First-principles data

crystal & symmetry & method & ΔH$_f$ [eV/atom] \\
\hline
Y$_5$Co$_2$Te & #140 & r2SCAN meta-GGA & -0.41 \\
Pb$_3$GeSe$_4$ & #160 & r²SCAN+rVV10 & -0.54 \\
BaErCuSe$_3$ & #63 & r²SCAN+rVV10 & -1.86 \\
Hf$_3$Ga$_5$ & #63 & r2SCAN meta-GGA & -0.52 \\